{"compound": "W/o-Hf0.5Zr0.5O2/W stack in short circuit ((001)-oriented Pca2_1 film, (110)-oriented metal)", "system": "8 cation planes thick, ordered alloy, bcc W strained to fit the film, abrupt single-domain model, polarization counted from cubic fluorite, with 1/2 F added for each outermost cation at its top interface, polarized away from the top interface", "method": "r2SCAN+rVV10", "remark": "the same calculation in HSE06 missed its lab check", "electron Schottky barrier height with polarization pointing away from the interface [eV]": 1.47, "φBn at the interface where P points from the film into the electrode [eV]": 1.90, "Φp (P pointing away from the interface) [eV]": 3.15, "hole SBH at the interface on the head side of the polarization vector [eV]": 2.72}
{"compound": "tetragonal BaTiO3(001) film (space group P4mm) between two short-circuited SrO-terminated SrRuO3(001) electrodes", "system": "17 cation planes thick, ending in TiO2, cubic perovskite SrRuO3 strained to fit the film, abrupt single-domain model, with Zr in place of all the outermost cations at its top interface, polarized toward the top interface", "method": "PBEsol on r2SCAN+rVV10 geometries", "remark": "the same calculation in HSE06 missed its lab check", "electron Schottky barrier height with polarization pointing away from the interface [eV]": 0.92, "φBn at the interface where P points from the film into the electrode [eV]": 0.37, "Φp (P pointing away from the interface) [eV]": 0.89, "hole SBH at the interface on the head side of the polarization vector [eV]": 1.44}
{"compound": "Ru/o-Hf0.5Zr0.5O2/Ru stack in short circuit ((111)-oriented Pca2_1 film, (0001)-oriented metal)", "system": "6 cation planes thick, ordered alloy, hcp Ru strained to fit the film, abrupt single-domain model, polarization counted from cubic fluorite, with 1/2 O removed for each outermost cation at its top interface, polarized toward the top interface", "method": "r2SCAN+rVV10", "remark": "the same calculation in HSE06 missed its lab check", "electron Schottky barrier height with polarization pointing away from the interface [eV]": 1.75, "φBn at the interface where P points from the film into the electrode [eV]": 1.58, "Φp (P pointing away from the interface) [eV]": 2.84, "hole SBH at the interface on the head side of the polarization vector [eV]": 3.01}
{"compound": "tetragonal PbTiO3(001) film (space group P4mm) between two short-circuited SrO-terminated SrRuO3(001) electrodes", "system": "17 cation planes thick, ending in TiO2, at -3% biaxial strain, cubic perovskite SrRuO3 strained to fit the film, abrupt single-domain model", "method": "HSE06 band edges on the r2SCAN+rVV10 line-up", "remark": "this method missed its lab check; sensitive to spin; carriers spilled into the film in r2SCAN+rVV10, so barriers and fields reflect a pinned band edge, not the interface", "electron Schottky barrier height with polarization pointing away from the interface [eV]": 2.78, "φBn at the interface where P points from the film into the electrode [eV]": -0.06, "Φp (P pointing away from the interface) [eV]": 0.17, "hole SBH at the interface on the head side of the polarization vector [eV]": 3.00}
{"compound": "a shorted capacitor of tetragonal (P4mm) PbTiO3 (001) between Pt(001) electrodes", "system": "25 cation planes thick, ending in TiO2, fcc Pt strained to fit the film, abrupt single-domain model", "method": "PBEsol on r2SCAN+rVV10 geometries", "remark": "the same calculation in HSE06 missed its lab check; a band edge may be pinned at the Fermi level", "electron Schottky barrier height with polarization pointing away from the interface [eV]": 0.70, "φBn at the interface where P points from the film into the electrode [eV]": 0.27, "Φp (P pointing away from the interface) [eV]": 0.99, "hole SBH at the interface on the head side of the polarization vector [eV]": 1.43}